First-principles data

Crystal, Symmetry, System, Functional, Remark, Result
rhombohedral SnGeSi12, #160, "ε_biax = +1.5% in the (0001) plane, all other strains zero", PBEsol, -, energy relative to the unstrained structure 6.009 meV atom⁻¹; ⟨σ∥⟩ (tension positive) 2.929 GPa
trigonal Se, #154, -, optB88-vdW, -, average electron effective mass 0.13 m_e
tetragonal BaPb2Sn3O9, #123, [110] axis strained uniaxially by +4.5%, SevenNet-l3i5 (machine-learned potential), -, energy relative to the unstrained structure 17.48 meV atom⁻¹; uniaxial stress σ (positive in tension) 8.660 GPa
AlB2As3, P-3m1, -, PBE+D3(BJ), -, formation energy from the elements 0.22 eV per atom
BiMn2ScO6, R3, -, r2SCAN, -, magnetization M 0.80 μ_B/atom
monoclinic Ni2Pt2GeSi3, #6, [010] axis strained uniaxially by +1.6%, PBE, -, a-axis lattice constant 5.409 Å; lattice parameter b 3.598 Å; lattice constant c 5.892 Å; crystallographic density Dx 9.623 g/cc; mean NN distance 2.380 Å; shortest center-to-vertex distance in the Si coordination polyhedron 2.355 Å
AlB3N2P2, P3m1, -, LDA, -, mean atomic volume 11.3 Å³/atom
B20 OsSi, -, -, r2SCAN, -, modulus of rigidity (Hill average) 84.97 GPa; Young's modulus (Voigt–Reuss–Hill average) 226.4 GPa; elastic stiffness constant C11 264.6 GPa; elastic stiffness constant C12 204.7 GPa; elastic stiffness constant C44 165.1 GPa
Pb2Hf2N3F3, Pmmm, -, PBE, -, formation energy from the elements -1.49 eV per atom
monoclinic WMo2Pt6, #12, -, LDA, doubtful: it includes the strain energy of another functional's geometry, formation energy from the elements -0.40 eV per atom
Cu2InAlO4, P-3m1, -, PBE+D3, -, modulus of rigidity (Hill average) 46.22 GPa; Young's modulus (Voigt–Reuss–Hill average) 125.0 GPa; elastic stiffness constant C11 188.1 GPa; elastic stiffness constant C12 79.82 GPa; elastic stiffness constant C13 98.18 GPa
monoclinic NiRu3Al3, #8, -, PBE, -, density of states within about 0.2 eV of the Fermi energy 0.680 states/eV per atom